r2SCAN+rVV10 run on amorphous Si3N4 with 4.3 NH2 and 4.3 NH per nm², reaction N-H* + HfCp2Me2 → N-Hf(C5H5)2Me* + CH4 (HfCp2Me2 = bis(cyclopentadienyl)dimethylhafnium), 1.16 nm² cell (remark: one patch of a glass that a learned potential made; the slab has a lower form) finished: Bader charge of the reacting N atom at the transition state = -1.73 e, Bader charge of the reacting H atom at the transition state = 0.36 e, Bader charge of the reacting Hf atom at the transition state = 2.21 e, Bader charge of the reacting C atom at the transition state = -0.40 e